compound	space group	system	theory	remark	result
Li2O	Pnma	+1.6% uniaxial strain along [100], other dimensions held	PET-OMAD-S (machine-learned potential)	-	total energy per atom referenced to zero strain 1.108 meV per atom; σ_uniaxial (tensile > 0) 2.890 GPa
KCuO	I4/mmm	+3% (001) biaxial strain	SevenNet-l3i5 (machine-learned potential)	-	total energy per atom referenced to zero strain 7.594 meV per atom; mean in-plane normal stress in the tension-positive convention 1.842 GPa
K2NiF4-type dicalcium silicate	-	-1% (100) biaxial strain	DFT-PBEsol	-	total energy per atom referenced to zero strain 2.268 meV per atom; mean in-plane normal stress in the tension-positive convention -3.518 GPa
ordered Mg0.25Cd0.25Zn0.5O	I-4m2	(001) plane strained biaxially by +3%, remaining dimensions unchanged	DFT (LDA)	-	total energy per atom referenced to zero strain 21.64 meV per atom; mean in-plane normal stress in the tension-positive convention 10.43 GPa
ordered Sn0.25Ge0.125Si0.625	P3m1	(0001) plane strained biaxially by +1.6%, remaining dimensions unchanged	HISS+SOC	-	total energy per atom referenced to zero strain 7.487 meV per atom; mean in-plane normal stress in the tension-positive convention 3.086 GPa
polonium dioxide	Fm-3m	+3% (001) biaxial strain	DFT-PBEsol	-	total energy per atom referenced to zero strain 27.38 meV per atom; mean in-plane normal stress in the tension-positive convention 10.42 GPa
Zn3MoO6	R3	+2% biaxial strain in the (0001) plane, other dimensions held	DFT-PBEsol	-	total energy per atom referenced to zero strain 6.150 meV per atom; mean in-plane normal stress in the tension-positive convention 3.528 GPa
magnesium sesquicarbide	C2/m	+3% (100) biaxial strain	DFT (LDA)	-	total energy per atom referenced to zero strain 8.109 meV per atom; mean in-plane normal stress in the tension-positive convention 3.962 GPa
Ga2AlPAs2	P3m1	(0001) plane strained biaxially by +1.5%, remaining dimensions unchanged	GFN1-xTB (tight binding)	-	total energy per atom referenced to zero strain 4.691 meV per atom; mean in-plane normal stress in the tension-positive convention 2.115 GPa
TiSnPtS6	P3m1	[1-100]–[11-20] shear strain: +1.8%	rVV10	doubtful: the cells may differ in a second way, such as a distortion that only some of them made, so their differences needn't come from the stated change	total energy per atom referenced to zero strain 0.902 meV per atom
ordered BeCd0.5Zn1.5Te3	P3m1	[1-100]–[11-20] shear strain: +1.5%	optPBE-vdW	-	total energy per atom referenced to zero strain 0.467 meV per atom; shearing stress (τ) 0.352 GPa
L12 TiPt3	-	uniaxial [111] strain of +2%	EAM (force field)	-	total energy per atom referenced to zero strain 2.974 meV per atom; σ_uniaxial (tensile > 0) 2.928 GPa
Sr4HfPbO8	P2/m	[001]–[010] shear strain: +4.5%	DFT-PBEsol	-	total energy per atom referenced to zero strain 5.837 meV per atom; shearing stress (τ) 2.770 GPa
CoGa2	P4/mmm	(110) plane strained biaxially by +2%, remaining dimensions unchanged	MACE-MPA-0 (machine-learned potential)	-	total energy per atom referenced to zero strain 10.04 meV per atom; mean in-plane normal stress in the tension-positive convention 5.109 GPa
beta′-molybdenum trioxide	-	+1% (001) biaxial strain	DFT-r2SCAN	-	total energy per atom referenced to zero strain 1.352 meV per atom; mean in-plane normal stress in the tension-positive convention 1.157 GPa
Mg5ZnTe6	P-31m	-2% uniaxial strain along [0001]	SG4	-	total energy per atom referenced to zero strain 2.598 meV per atom; σ_uniaxial (tensile > 0) -1.639 GPa
MgLi2SiTe4	I-42m	-2% uniaxial strain along [100]	MACE-MPA-0 (machine-learned potential)	-	total energy per atom referenced to zero strain 0.792 meV per atom; σ_uniaxial (tensile > 0) -0.399 GPa
ScMnAsO	P4/nmm	-0.5% (001) biaxial strain	DFT-HSE06	doubtful	total energy per atom referenced to zero strain 0.553 meV per atom; mean in-plane normal stress in the tension-positive convention -1.033 GPa
ilmenite-type NaNbO3	R-3	+2% biaxial strain in the (0001) plane, other dimensions held	SevenNet-l3i5 (machine-learned potential)	-	total energy per atom referenced to zero strain 8.964 meV per atom; mean in-plane normal stress in the tension-positive convention 5.143 GPa
Ga2AlP2As	Cm	uniaxial [100] strain of +1.6%	GFN1-xTB (tight binding)	-	total energy per atom referenced to zero strain 1.685 meV per atom; σ_uniaxial (tensile > 0) 1.510 GPa
Co2SbAsS2	P2_1	uniaxial [001] strain of +3%, laterally clamped	MS1	-	total energy per atom referenced to zero strain 11.23 meV per atom; σ_uniaxial (tensile > 0) 7.802 GPa
α-germanium telluride	R3m	[0001]–[1-100] shear strain: +0.75%	DFT-PBEsol	-	total energy per atom referenced to zero strain 0.184 meV per atom; shearing stress (τ) 0.302 GPa
NaAg2ScCl6	R-3	uniaxial [1-100] strain of -1%	PET-OMat-S+D3(BJ) (machine-learned potential)	-	total energy per atom referenced to zero strain 0.191 meV per atom; σ_uniaxial (tensile > 0) -0.279 GPa
K2Li4BiSb	Pmm2	uniaxial [001] strain of -2.25%	DFT-r2SCAN	-	total energy per atom referenced to zero strain 0.580 meV per atom; σ_uniaxial (tensile > 0) -0.301 GPa
wurtzite gallium phosphide	P6_3mc	uniaxial [11-20] strain of +1.6%, laterally clamped	DFT (LDA)	-	total energy per atom referenced to zero strain 2.531 meV per atom; σ_uniaxial (tensile > 0) 2.590 GPa
LiNbO2	P63/mmc	+2.4% biaxial strain in the (11-20) plane	DFT-PBEsol	-	total energy per atom referenced to zero strain 10.78 meV per atom; mean in-plane normal stress in the tension-positive convention 7.783 GPa
TiAuGa	F-43m	-2.4% (001) biaxial strain	DFT-r2SCAN	-	total energy per atom referenced to zero strain 9.630 meV per atom; mean in-plane normal stress in the tension-positive convention -3.396 GPa
Al3P2Sb	P3m1	uniaxial [11-20] strain of -2.4%	mBEEF	-	total energy per atom referenced to zero strain 5.195 meV per atom; σ_uniaxial (tensile > 0) -2.997 GPa
zinc-blende aluminum nitride	-	+2% (001) biaxial strain	DFT-PBEsol	-	total energy per atom referenced to zero strain 6.607 meV per atom; mean in-plane normal stress in the tension-positive convention 4.929 GPa
scandium oxysulfide	P-3m1	uniaxial [0001] strain of -4.5%, laterally clamped	LAK	-	total energy per atom referenced to zero strain 25.03 meV per atom; σ_uniaxial (tensile > 0) -12.82 GPa
BeAl2Te3Se	P1	uniaxial [100] strain of -1.5%	PET-MAD-S 1.6 (machine-learned potential)	-	total energy per atom referenced to zero strain 0.846 meV per atom; σ_uniaxial (tensile > 0) -0.646 GPa
W3MoSe2Te6	P3m1	+2.4% uniaxial strain along [1-100], other dimensions held	r2SCAN+rVV10	-	total energy per atom referenced to zero strain 6.295 meV per atom; σ_uniaxial (tensile > 0) 3.366 GPa